Calculated properties

## hydroxylated m-HfO2(-111) with terminal and bridging OH coverages of 2.3 and 2.3 nm⁻², Hf atom (in C3H9HfO3; bonded to 3 O, and to 2 O of the surface) of the adsorbed product of the step O-H* + Hf(OMe)4 → O-Hf(OMe)3* + MeOH, coverage 0.76 per nm²
r2SCAN ΔSCF on r2SCAN+rVV10 geometries results
remark: its lab check passed, but had no case like this; the product may have lower forms; less sure for a transition metal in a compound
EB(Hf 4f7/2) − EB(substrate Hf 4f7/2): -0.01 eV
Hf 4f7/2 CLS in the initial-state approximation, relative to the substrate peak: -0.37 eV
final-state term of ΔEB(Hf 4f7/2) relative to the substrate peak: 0.36 eV

## amorphous SiO2 film surface with an areal OH density of 4.1/nm², reaction O-H* + SiHCl3 → O-SiHCl2* + HCl, 1.45 nm² cell, gas at 10 Pa
transition-state theory on HSE06-D3(BJ)//r2SCAN+rVV10 results
remark: not checked against measurements; one patch of a glass that a learned potential made; the reference surface relaxed to a lower form; the slab has a lower form
Ea,des of the gaseous product at 250 °C (Arrhenius): 0.32 eV
log10 of the desorption rate constant of the gaseous product in s⁻¹ at 250 °C: 12.3